Simulation summary

Task: estimate the PBEsol on rescaled r²SCAN geometries result for the C-N pair (interstitial C and interstitial N) in Mo in Im-3m (108-site supercell) (remark: not checked against measurements; the interaction reaches far, so further shells and periodic images may matter; only an order of magnitude, with no vibrational entropy).
Answer: base-10 logarithm of the mass-action constant for pair formation at 100 °C (dilute solution, concentrations per host atom) 5.6 and base-10 logarithm of the mass-action constant for pair formation at 400 °C (dilute solution, concentrations per host atom) 3.5

Task: estimate the r²SCAN ΔSCF on r²SCAN+rVV10 geometries result for a C atom (in C4H13AlN; bonded to 2 H, N and C) of the adsorbed product of the step O-H* + AlH3(NEtMe2) → O-AlH2(NEtMe2)* + H2 on hydroxylated α-Al2O3(0001) surface with 15.3 bridging OH groups per nm² (coverage 0.73 per nm²) (remark: its lab check passed, but had no case like this; the product may have lower forms).
Answer: binding energy Eb of the carbon 1s level with respect to the vacuum level of the surface without adsorbates (calibrated to one measured line) 290.23 eV

Task: estimate the DD-r²SCAN result for an aluminum-on-silicon substitution neighboring a fluorine interstitial defect in alpha-quartz silica (net spin 1 μB at charge +1 and 0 μB at charge 0) (remark: the same atoms are lower as another defect; such values missed their lab check).
Answer: vertical emission energy for recombination of a conduction band electron with the defect in charge state +1 7.06 eV, Franck-Condon photoionization energy for electron release from charge 0 10.31 eV, vertical luminescence energy for valence-band hole capture, initial defect charge 0 0.27 eV and vertical photoionization energy for hole emission from charge state +1 3.52 eV

Q: What does ωB97M-V with measured sublimation enthalpies give for the reaction Ir(CH2CHCH2)3(g) + 21/2 chd(g) → Ir(s) + 21/2 C6H6(g) + 9 CH4(g) (chd: 1,3-cyclohexadiene) (remark: this method missed its lab check)?
A: The ΔH_rxn(298 K) is -12.43 eV.

Q: What does r²SCAN on r²SCAN+rVV10 geometries give for the reaction Hf-O + H2S → Hf-SH + H-O of one molecule with one Hf-O bond in a-HfO2 (mean over 3 typical bonds) (remark: the same calculation in r2SCAN+rVV10 missed its lab check on reaction energies; a learned potential made the glass; the search is unsure in glasses with a metal; many such bonds gave no path; at some sites the attacked bond doesn't fully break; at some sites it includes a lasting rearrangement of the glass)?
A: The reaction energy relative to the gas-phase molecule and the pristine glass (negative = exothermic) is 3.46 eV.

Q: What does rev-vdW-DF2 give for an ordered monolayer of the phosphonic acid C12H11O3P (R-PO(OH)2 → RPO3H* + H*, R = biphenyl-4-yl, H* on a surface anion) on unmodified GaN (10-10) surface (2.43 molecules per nm², 2 per cell) (remark: this kind of calculation missed its lab check; such tilts were far too large; protons moved, so the layer isn't quite the equation's product)?
A: The avg. tail tilt vs. surface normal is 58 degrees.

Q: What does r²SCAN give for an O atom (bonded to 4 In; 3.51 Å from the defect) at an O vacancy (charge +2; the missing O was bonded to 3 In and 1 Zn; nearest metals In at 2.0 Å, Zn at 2.2 Å, In at 2.2 Å, In at 2.9 Å and Zn at 3.1 Å) in amorphous indium gallium zinc oxide with an atomic ratio of In:Ga:Zn = 10:1:1 (remark: not checked against measurements; a learned potential made the glass; includes a lasting rearrangement of the glass; without the cell's charged background, about 0.2 eV higher per unit of positive charge; with the core hole its sign may differ)?
A: The O 1s BE shift (initial state only) vs. mean O BE of the defect-free film is 0.24 eV and the initial-state contribution to the O 1s binding energy shift, referenced to the same atom with no defect present is 0.63 eV.

Task: estimate the r²SCAN-D4/SMD//B3LYP-D4 result for the aqueous cleavage of the Si-H bond of SiH(GeH3)(OH)-H (a cluster model of SiGe) by HF (3 further explicit waters, etchant at 1 mol/L, associative path) (remark: this method missed its lab check).
Answer: maximum Gibbs energy rise from the reactants or any minimum to a later transition state at 25 °C 49.5 kJ/mol and log10(k_Eyring/s⁻¹) per bond at 25 °C with 1 mol/L etchant 4.1

Task: estimate the r²SCAN ΔSCF on r²SCAN+rVV10 geometries result for a C atom (in C2F3O2; bonded to 2 O and C) of the adsorbed product of the step OH* + CF3COOH → O2CCF3* + H2O on bixbyite-phase In2O3(111) after hydroxylation, with 3.4 OH/nm² in bridging positions (coverage 0.56 per nm²) (remark: its lab check passed, but had no case like this; the product may have lower forms; less sure, as electrons probably drifted into a level that the hole pulls down).
Answer: binding energy Eb of the carbon 1s level with respect to the vacuum level of the surface without adsorbates (calibrated to one measured line) 293.37 eV

Q: What does r²SCAN+rVV10 give for a shorted thin-film capacitor of wurtzite-structured Al0.67Sc0.33N(0001) with Ti-terminated TiN(111) as top and bottom electrodes (8 cation planes thick, ordered alloy with zigzag chains of the rarer cation, rock-salt TiN strained to fit the film, abrupt single-domain model, with 1/3 N removed and 1/3 O added for each outermost cation at its top interface, polarized toward the top interface, planes counted from the interface that the polarization points away from) (remark: not checked against measurements; the electrode is strained by up to 5.6%)?
A: The out-of-plane polar displacement of cations relative to anions in cation layer 1 is 0.61 angstrom, the out-of-plane polar displacement of cations relative to anions in cation layer 2 is 0.50 angstrom, the out-of-plane polar displacement of cations relative to anions in cation layer 3 is 0.50 angstrom, the out-of-plane polar displacement of cations relative to anions in cation layer 4 is 0.51 angstrom, the out-of-plane polar displacement of cations relative to anions in cation layer 5 is 0.51 angstrom and the out-of-plane polar displacement of cations relative to anions in cation layer 6 is 0.51 angstrom.

Task: estimate the r²SCAN result for a palladium-on-zirconium substitution in monoclinic zirconia in P21/c, No. 14 (net spin 1 μB at charge -3 and 0 μB at charge -4) (remark: it has rearranged away from the named sites; a lower electronic state was found; one vibration describes it poorly; the host also self-traps holes; such barriers missed their lab check, and real ones can be far lower).
Answer: height of the crossing point above the initial-state minimum in the configuration coordinate diagram, hole capture at q = -4 2.31 eV and ΔEb for h⁺ capture (Marcus), initial charge state -4 0.72 eV

Q: What does BEEF-vdW on rev-vdW-DF2 geometries give for an ordered monolayer of the alkene C20H40 (C-H* + R-CH=CH2 → C-CH2CH2R*, R = octadecyl) on fully H-terminated diamond (111), i.e. one H atop each top-layer C (remark: not checked against measurements; a small difference, which magnifies errors)?
A: The ΔE per added molecule (3.65 → 4.56 molecules/nm², ΔE < 0 favorable) is -0.3 eV and the ΔE per added molecule (4.56 → 5.21 molecules/nm², ΔE < 0 favorable) is -2.0 eV.

Q: What does r²SCAN+rVV10 give for HfO2 in the tetragonal P42/nmc phase with 6.25% calcium and 6.25% tungsten substitution on the cation sublattice (stress-free, one quasi-random Hf28Ca2W2O64 cell) (remark: not checked against measurements; the tetragonal cell is distorted, and is tetragonal only on average)?
A: The Hill-averaged bulk modulus is 145 GPa and the GH is 40 GPa.

Task: estimate the r²SCAN on r²SCAN+rVV10 geometries result for a vacuum-separated ZrO2 (101) slab containing 6 cation planes and constructed from the tetragonal structure (space group P42/nmc) (indexed on a 3.6 × 3.6 × 5.2 Å cell, bare, doped with 2 Sc for Zr and 1 O vacancy per 45 Å² cell, dopants in the outermost cation layer) (remark: the same calculation in r2SCAN+rVV10 missed its lab check; the doped film is only metastable with the dopants in the middle; includes a rearrangement of a face with the dopants in the middle).
Answer: segregation energy from the film center, negative if favorable -0.492 eV per Sc

Q: What does TASK give for W on Hf's site near the interface of monoclinic HfO2(001) on amorphous SiO2 (1.1 Å into the monoclinic HfO2 from interface 2, at a site bonded to 7 O) (remark: one site in one model; includes a wider rearrangement of the stack; the same calculation in HSE06 missed its lab check)?
A: The defect effective U parameter centered on charge state -1 is 1.13 eV and the defect effective U parameter centered on charge state -2 is -0.20 eV.

Q: What does one-shot HSE06 on r²SCAN+rVV10 orbitals and geometries give for a freestanding Hf0.5Zr0.5O2 membrane with (100) faces and 6 cation layers, derived from the antipolar orthorhombic Pbca polymorph (indexed on a 10.0 × 5.2 × 5.1 Å cell, Hf and Zr in alternate planes, bare) (remark: not checked against measurements; it may have no barrier to the lower form; only metastable)?
A: The surface energy σ (mean of both faces) is 1.85 J/m2 and the ΔE vs. bulk monoclinic (P21/c) is 564.7 meV per cation.

Task: estimate the RPBE on r²SCAN+rVV10 geometries result for a shorted capacitor of polar (Pca21) ZrO2 (001) between N-ended ZrN(111) electrodes (8 cation planes thick, rock-salt ZrN strained to fit the film, single domain, polarization counted from cubic fluorite) (remark: not checked against measurements; the electrode is strained by up to 6.2%; an electrode reconstructed; an interface reacted).
Answer: electric field in the film perpendicular to the interfaces (positive in the polarisation direction) -3.2 MV/cm

Task: estimate the ωB97M-V/SMD//B3LYP-D4 result for the aqueous reaction H2O2 + H16Ge10 (SMILES [GeH2]1[GeH]2[GeH2][GeH]3[GeH2][GeH]1[GeH2][GeH]([GeH2]2)[GeH2]3) → H2O + H16Ge10O (SMILES [O]1[GeH2][GeH]2[GeH2][GeH]3[GeH2][GeH]1[GeH2][GeH]([GeH2]2)[GeH2]3) (undissociated molecules at 1 mol/L in pure water, no explicit solvent) (remark: checked against only a few measurements).
Answer: reaction free energy at 25 °C -325.7 kJ/mol and electronic energy change of the reaction -338.8 kJ/mol

Q: What does r²SCAN+rVV10 give for a shorted capacitor of tetragonal (P4mm) PbTiO3 (001) on SrO-ended SrRuO3(001) and under Pt(001) (17 cation planes thick, ending in TiO2, cubic perovskite SrRuO3 and fcc Pt strained to fit the film, abrupt single-domain model, polarized away from the top interface, planes counted from the interface that the polarization points away from) (remark: not checked against measurements)?
A: The out-of-plane polar displacement of cations relative to anions in cation layer 13 is 0.26 angstrom, the out-of-plane polar displacement of cations relative to anions in cation layer 14 is 0.33 angstrom, the out-of-plane polar displacement of cations relative to anions in cation layer 15 is 0.25 angstrom, the out-of-plane polar displacement of cations relative to anions in cation layer 16 is 0.30 angstrom and the out-of-plane polar displacement of cations relative to anions in cation layer 17 is 0.19 angstrom.

Task: estimate the r²SCAN result for As-site Si at a perfect 60° dislocation with As core in gallium arsenide in F-43m, No. 216 (Burgers vector 1/2⟨110⟩, line along ⟨110⟩, glide plane (111), core structure: glide set, with a 5/7 ring and a single period, one defect per 16.0 Å of line).
Answer: nearest-neighbor distance of Si at the dislocation core, charge state +1 2.33 angstrom, q_Löwdin(Si) at the dislocation core, defect charge q = +1 0.14 e, distance from the dislocation core center to the most stable site, q = +1 0.8 angstrom and excess Voronoi cell volume in the defect-free core at its preferred segregation site (charge state +1) 8.7 %

Task: estimate the TASK result for a Si vacancy near the Si4O5N2/Si(001) interface (1.0 Å into the Si from interface 1) (remark: one site in one model; one charge is only metastable; its rebonding leaves an atom further out short of a bond; the same calculation in HSE06 missed its lab check).
Answer: energy of the +2/+1 charge transition level above the valence-band maximum of silicon -0.50 eV

Task: estimate the ωB97M-V/SMD//B3LYP-D4 result for the aqueous cleavage of the Si-O bond of Si(OH)3-OSi(OH)F2 (a cluster model of SiO2) by water (helped by H3PO4) (3 further explicit waters, etchant at 1 mol/L, associative path) (remark: this method missed its lab check).
Answer: electronic energy of the addition intermediate Int2 relative to the separated-reactant asymptote -6.1 kJ/mol

Task: estimate the PBEsol ΔSCF on r²SCAN+rVV10 geometries result for an F atom (bonded to C; F-C 1.35 Å; one of 2 alike) of intact adsorbed hexafluorobutadiene on pristine Ru(0001) (coverage 0.99 per nm²) (remark: not checked against measurements).
Answer: ΔEB(F 1s) + Φ(adsorbate-free surface), relative to gaseous C4F6 F bonded to C at 1.31 Å -3.59 eV

Q: What does r²SCAN give for a substitutional nitrogen impurity neighboring an oxygen interstitial defect in germanium (at the measured lattice, charge +1, Cs symmetry, local vibrational mode: the 4th highest of 5, shared by the defect's O and N)?
A: The harm. freq. is 396 cm⁻¹, the harmonic LVM frequency with the defect's ¹⁶O replaced by ¹⁸O is 392 cm⁻¹ and the ν̃_harm (¹⁴N → ¹⁵N at the defect's N) is 387 cm⁻¹.